DFT results

tetragonal Pb4PdRh (I422, no. 97) was studied in DFT-r2SCAN, where its r2SCAN plasma frequency equals 4.49 eV, its electrical resistivity of a square nanowire 8 nm wide at 300 K (r2SCAN) equals 56.8 μΩ·cm, its phonon contribution to the resistivity at 77 K (Ziman formula, r2SCAN meta-GGA) equals 10.33 μΩ·cm, its temperature coefficient of the phonon-limited resistivity at 300 K in r2SCAN equals 0.34 % per K, its τ_Drude (300 K, r2SCAN) equals 5.3 fs and its resistivity anisotropy ρ_max/ρ_min (r2SCAN) equals 1.51. Within HSE06 with spin-orbit coupling, orthorhombic TiCu2Rb2Se4 (C222, no. 21) is found to have a minimum direct gap minus fundamental gap from HSE06 with spin-orbit coupling of 0.29 eV and an Eg(HSE06) − Eg(HSE06+SOC) of 0.00 eV. Li2CeN2 (P-3m1) was studied in r2SCAN with independent particles and r2SCAN's gap, where its high-frequency dielectric constant ε∞ in the independent-particle approximation equals 8.13 and its polarization anisotropy of the absorption onset equals 0.15 eV. monoclinic PaTlOCl4 (C2/m, no. 12) was studied in DFT-HSE06, where its calculated band gap equals 4.00 eV. tetragonal IrTa4Si3 (I4/mcm, no. 140) was studied in a learned potential, which relaxed it where DFT didn't, where its volume V from ML-potential-only geometry optimization equals 15.30 Å^3/atom, its formation energy E_f from a purely MLIP-based relaxation equals -0.645 eV per atom and its energy above hull after MLIP-only relaxation equals 74 meV per atom. MgBeBr4 (Cmcm) was studied in rev-vdW-DF2, where its theoretical density equals 3.90 g/cc and its decomposition energy (negative if stable) equals 62 meV per atom. tetragonal CuLi3Cl2 (P4/nmm, no. 129) was studied in optB86b-vdW, where its volume per atom equals 16.7 Å^3/atom. Within r2SCAN+rVV10, tetragonal NbLiNa2S4 (I-4, no. 82) is found to have an E_form of -1.28 eV per atom. Within DFT-r2SCAN, AsTe (C2/m) is found to have a theoretical density of 4.92 g/cc and an atomization energy per atom of 2.54 eV per atom. cubic InRuSc2 (Fm-3m, no. 225) was studied in DFT-r2SCAN, where its net spin moment equals 0.00 μB/atom. orthorhombic AlY (Cmcm, no. 63) was studied in DFT-r2SCAN, where its theoretical density equals 3.88 g/cc, its decomposition energy (negative if stable) equals 13 meV per atom, its atomization energy per atom equals 4.32 eV per atom and its electronic DOS g(EF) equals 0.63 per eV per atom. As measured, it has a density of 3.921 g/cm³ (X-ray density). Within r2SCAN, from the Fermi surface, tetragonal Ni2B (I4/mcm, no. 140) is found to have an average Drude plasma frequency of 5.08 eV.